Simulation summary

Q: What does B3LYP-D4/C-PCM give for the second transition state in the aqueous cleavage of the Si-Si bond of Si(OH)3-SiH3 (a cluster model of silicon) by HO2⁻ (keeping its O-O bond) (3 further explicit waters, etchant at 1 mol/L, associative path; at this point: Si-Si breaks)?
A: The Si-Si distance (bond to the leaving group) is 3.162 Å and the magnitude of the imaginary frequency is 118 cm-1.

Task: estimate the B3LYP-D4/C-PCM result for the first intermediate in the aqueous oxidation of the Si-Si bond of SiH2-SiH2 in the ring SiH2(SiH2)3 (a cluster model of amorphous silicon) by HO2⁻ (3 further explicit waters, etchant at 1 mol/L, multistep oxidation; at this point: with the bond whole).
Answer: Si-Si distance (bond to the leaving group) 2.387 Å

Task: estimate the B3LYP-D4/C-PCM result for the third transition state in the aqueous cleavage of the Si-Si bond of SiH(GeH3)(SiH3)-SiH3 (a cluster model of SiGe) by OH⁻ (3 further explicit waters, etchant at 1 mol/L, associative path; at this point: H transfer).
Answer: Si-Si distance (bond to the leaving group) 4.023 Å and magnitude of the imaginary frequency 835 cm-1

Task: estimate the B3LYP-D4/C-PCM result for the second transition state in the aqueous oxidation of the Si-Si bond of Si(OSiH3)2(SiH3)-SiH3 (a cluster model of silicon under its native oxide) by peracetic acid (3 further explicit waters, etchant at 1 mol/L, multistep oxidation; at this point: Si-O forms, Si-Si breaks and O-O breaks).
Answer: Si-Si distance (bond to the leaving group) 2.425 Å and magnitude of the imaginary frequency 440 cm-1

Q: What does B3LYP-D4/C-PCM give for the second transition state in the aqueous cleavage of the Si-Si bond of SiF3-SiH3 (a cluster model of silicon) by water (3 further explicit waters, in pure water, associative path; at this point: Si-Si breaks and 3 H transfers)?
A: The Si-Si distance (bond to the leaving group) is 3.256 Å and the magnitude of the imaginary frequency is 163 cm-1.

Q: What does B3LYP-D4/C-PCM give for the first transition state in the aqueous oxidation of the Si-Si bond of SiH2(OH)-SiF3 (a cluster model of silicon) by HO2⁻ (3 further explicit waters, etchant at 1 mol/L, multistep oxidation; at this point: Si-O forms and 3 H transfers)?
A: The Si-Si distance (bond to the leaving group) is 2.354 Å and the magnitude of the imaginary frequency is 172 cm-1.

Q: What does B3LYP-D4/C-PCM give for the first transition state in the aqueous cleavage of the Si-Si bond of SiH(OH)2-SiH3 (a cluster model of silicon) by OH⁻ (3 further explicit waters, etchant at 1 mol/L, associative path; at this point: Si-O forms and H transfer)?
A: The Si-Si distance (bond to the leaving group) is 2.340 Å, the magnitude of the imaginary frequency is 138 cm-1, the Si-O distance (forming bond) is 2.435 Å and the angle between the forming bond and the bond to the leaving group is 76 degrees.

Q: What does B3LYP-D4/C-PCM give for the second transition state in the aqueous oxidation of the Si-Si bond of SiH2(SiH3)-SiH3 (a cluster model of silicon) by ClO⁻ (3 further explicit waters, etchant at 1 mol/L, multistep oxidation; at this point: Si-O forms, Si-Si breaks and O-Cl breaks)?
A: The Si-Si distance (bond to the leaving group) is 2.407 Å and the magnitude of the imaginary frequency is 217 cm-1.

Q: What does B3LYP-D4/C-PCM give for the first intermediate in the aqueous cleavage of the Si-Si bond of Si(OH)F-Si on an edge of a ten-atom cage cut from silicon and capped with H, as on a (100) face (a cluster model of silicon) by OH⁻ (3 further explicit waters, etchant at 1 mol/L, associative path; at this point: adduct)?
A: The Si-Si distance (bond to the leaving group) is 2.465 Å.

Q: What does B3LYP-D4/C-PCM give for the intermediate in the aqueous cleavage of the Si-Si bond of Si(OH)F-Si on an edge of a ten-atom cage cut from silicon and capped with H, as on a (100) face (a cluster model of silicon) by water (3 further explicit waters, in pure water, direct path with no adduct; at this point: with the bond broken and a new group on the center)?
A: The Si-Si distance (bond to the leaving group) is 4.167 Å.

Task: estimate the B3LYP-D4/C-PCM result for the third transition state in the aqueous cleavage of the Si-Si bond of Si(OH)2F-SiH3 (a cluster model of silicon) by F⁻ (3 further explicit waters, etchant at 1 mol/L, associative path; at this point: H transfer).
Answer: Si-Si distance (bond to the leaving group) 4.052 Å and magnitude of the imaginary frequency 714 cm-1

Task: estimate the B3LYP-D4/C-PCM result for the second transition state in the aqueous cleavage of the Si-Si bond of Si(SiH3)(OH)2-SiH3 (a cluster model of silicon) by F⁻ with NH4⁺ (3 further explicit waters, etchant at 1 mol/L, its parts already together, associative path; at this point: Si-Si breaks).
Answer: Si-Si distance (bond to the leaving group) 3.278 Å and magnitude of the imaginary frequency 63 cm-1

Task: estimate the B3LYP-D4/C-PCM result for the fourth transition state in the aqueous cleavage of the Si-Si bond of SiF-Si under the dimer of a nine-atom cage cut from Si(100) and capped with H (a cluster model of silicon) by HF2⁻ (3 further explicit waters, etchant at 1 mol/L, associative path; at this point: 2 H transfers).
Answer: Si-Si distance (bond to the leaving group) 6.350 Å and magnitude of the imaginary frequency 657 cm-1

Task: estimate the B3LYP-D4/C-PCM result for the second intermediate in the aqueous cleavage of the Si-Si bond of Si(OH)F2-SiH3 (a cluster model of silicon) by HF2⁻ (3 further explicit waters, etchant at 1 mol/L, associative path; at this point: adduct).
Answer: Si-Si distance (bond to the leaving group) 2.375 Å

Task: estimate the B3LYP-D4/C-PCM result for the intermediate in the aqueous oxidation of the Si-Si bond of SiF-Si under the dimer of a nine-atom cage cut from Si(100) and capped with H (a cluster model of silicon) by H2O2 (3 further explicit waters, etchant at 1 mol/L, multistep oxidation; at this point: adduct).
Answer: Si-Si distance (bond to the leaving group) 2.442 Å, Si-O distance (new bond) 1.777 Å and angle between the new bond and the bond to the leaving group 81 degrees

Task: estimate the B3LYP-D4/C-PCM result for the fifth transition state in the aqueous cleavage of the Si-Si bond of Si(NH2)3-SiH3 (a cluster model of silicon-rich nitride) by HF (3 further explicit waters, etchant at 1 mol/L, associative path; at this point: Si-Si breaks).
Answer: Si-Si distance (bond to the leaving group) 3.123 Å and magnitude of the imaginary frequency 179 cm-1

Q: What does B3LYP-D4/C-PCM give for the second intermediate in the aqueous cleavage of the Si-Si bond of SiH(OH)-Si on an edge of a ten-atom cage cut from silicon and capped with H, as on a (100) face (a cluster model of silicon) by F⁻ (3 further explicit waters, etchant at 1 mol/L, associative path; at this point: with the bond broken and a new group on the center)?
A: The Si-Si distance (bond to the leaving group) is 4.209 Å, the Si-F distance (new bond) is 1.637 Å and the angle between the new bond and the bond to the leaving group is 101 degrees.

Task: estimate the B3LYP-D4/C-PCM result for the first transition state in the aqueous cleavage of the Si-Si bond of Si(OH)2F-SiH3 (a cluster model of silicon) by OH⁻ (3 further explicit waters, etchant at 1 mol/L, associative path; at this point: Si-O forms).
Answer: Si-Si distance (bond to the leaving group) 2.330 Å, magnitude of the imaginary frequency 102 cm-1, Si-O distance (forming bond) 2.475 Å and angle between the forming bond and the bond to the leaving group 77 degrees

Task: estimate the B3LYP-D4/C-PCM result for the third transition state in the aqueous cleavage of the Si-Si bond of Si(OH)F2-SiH3 (a cluster model of silicon) by HF2⁻ (3 further explicit waters, etchant at 1 mol/L, associative path; at this point: Si-Si breaks).
Answer: Si-Si distance (bond to the leaving group) 3.477 Å and magnitude of the imaginary frequency 63 cm-1

Q: What does B3LYP-D4/C-PCM give for the second transition state in the aqueous cleavage of the Si-Si bond of SiH2(OH)-SiH2F (a cluster model of silicon) by OH⁻ (3 further explicit waters, etchant at 1 mol/L, associative path; at this point: Si-Si breaks)?
A: The Si-Si distance (bond to the leaving group) is 2.911 Å and the magnitude of the imaginary frequency is 71 cm-1.

Q: What does B3LYP-D4/C-PCM give for the second transition state in the aqueous oxidation of the Si-Si bond of Si(SiH3)F2-SiH3 (a cluster model of silicon) by HOCl (3 further explicit waters, etchant at 1 mol/L, multistep oxidation; at this point: Si-O forms, Si-Si breaks and O-Cl breaks)?
A: The Si-Si distance (bond to the leaving group) is 2.438 Å and the magnitude of the imaginary frequency is 333 cm-1.

Task: estimate the B3LYP-D4/C-PCM result for the first transition state in the aqueous oxidation of the Si-Si bond of Si(OH)2F-SiH3 (a cluster model of silicon) by peracetic acid (3 further explicit waters, etchant at 1 mol/L, multistep oxidation; at this point: Si-O forms and 2 H transfers).
Answer: Si-Si distance (bond to the leaving group) 2.354 Å, magnitude of the imaginary frequency 482 cm-1, Si-O distance (forming bond) 1.987 Å and angle between the forming bond and the bond to the leaving group 90 degrees

Task: estimate the B3LYP-D4/C-PCM result for the third transition state in the aqueous cleavage of the Si-Si bond of SiH2(OH)-Si(GeH3)3 (a cluster model of SiGe) by HF (3 further explicit waters, etchant at 1 mol/L, associative path; at this point: 2 H transfers).
Answer: Si-Si distance (bond to the leaving group) 4.011 Å and magnitude of the imaginary frequency 841 cm-1

Q: What does B3LYP-D4/C-PCM give for the first transition state in the aqueous oxidation of the Si-Si bond of SiH2-SiH2 in the ring SiH2(SiH2)5 (a cluster model of amorphous silicon) by HO2⁻ (3 further explicit waters, etchant at 1 mol/L, multistep oxidation; at this point: Si-O forms)?
A: The Si-Si distance (bond to the leaving group) is 2.343 Å, the magnitude of the imaginary frequency is 38 cm-1, the Si-O distance (forming bond) is 2.501 Å and the angle between the forming bond and the bond to the leaving group is 80 degrees.

Task: estimate the B3LYP-D4/C-PCM result for the intermediate in the aqueous cleavage of the Si-Si bond of Si(SiH3)2F-SiH3 (a cluster model of silicon) by HF2⁻ (3 further explicit waters, etchant at 1 mol/L, associative path; at this point: adduct).
Answer: Si-Si distance (bond to the leaving group) 2.344 Å

Q: What does B3LYP-D4/C-PCM give for the third transition state in the aqueous cleavage of the Si-Si bond of Si(SiH3)(OH)2-SiH3 (a cluster model of silicon) by NH2O⁻ (3 further explicit waters, etchant at 1 mol/L, associative path; at this point: H transfer)?
A: The Si-Si distance (bond to the leaving group) is 4.124 Å and the magnitude of the imaginary frequency is 1016 cm-1.

Q: What does B3LYP-D4/C-PCM give for the third transition state in the aqueous cleavage of the Si-Si bond of Si(OSiH3)3-SiH3 (a cluster model of silicon under its native oxide) by water (3 further explicit waters, in pure water, associative path; at this point: Si-Si breaks and H transfer)?
A: The Si-Si distance (bond to the leaving group) is 3.260 Å and the magnitude of the imaginary frequency is 108 cm-1.

Task: estimate the B3LYP-D4/C-PCM result for the first transition state in the aqueous oxidation of the Si-Si bond of Si(SiH3)F2-SiH3 (a cluster model of silicon) by H2O2 with H3O⁺ (3 further explicit waters, etchant at 1 mol/L, its parts already together, multistep oxidation; at this point: Si-O forms and H transfer).
Answer: Si-Si distance (bond to the leaving group) 2.353 Å, magnitude of the imaginary frequency 302 cm-1, Si-O distance (forming bond) 1.931 Å and angle between the forming bond and the bond to the leaving group 91 degrees

Task: estimate the B3LYP-D4/C-PCM result for the intermediate in the aqueous oxidation of the Si-Si bond of Si(OSiH3)(SiH3)(OH)-SiH3 (a cluster model of silicon with oxygen) by H2O2 (3 further explicit waters, etchant at 1 mol/L, multistep oxidation; at this point: adduct).
Answer: Si-Si distance (bond to the leaving group) 2.352 Å

Q: What does B3LYP-D4/C-PCM give for the second intermediate in the aqueous cleavage of the Si-Si bond of SiH(GeH3)2-SiH3 (a cluster model of SiGe) by F⁻ (3 further explicit waters, etchant at 1 mol/L, associative path; at this point: with the bond broken and a new group on the center)?
A: The Si-Si distance (bond to the leaving group) is 5.142 Å, the Si-F distance (new bond) is 1.682 Å and the angle between the new bond and the bond to the leaving group is 150 degrees.

Task: estimate the B3LYP-D4/C-PCM result for the intermediate in the aqueous oxidation of the Si-Si bond of Si(SiH3)2(OH)-SiH3 (a cluster model of silicon) by ClO⁻ (3 further explicit waters, etchant at 1 mol/L, multistep oxidation; at this point: with the bond whole).
Answer: Si-Si distance (bond to the leaving group) 2.351 Å

Task: estimate the B3LYP-D4/C-PCM result for the second transition state in the aqueous cleavage of the Si-Si bond of SiH2(OH)-Si(GeH3)3 (a cluster model of SiGe) by water (3 further explicit waters, in pure water, direct path with no adduct; at this point: H transfer).
Answer: Si-Si distance (bond to the leaving group) 4.802 Å and magnitude of the imaginary frequency 750 cm-1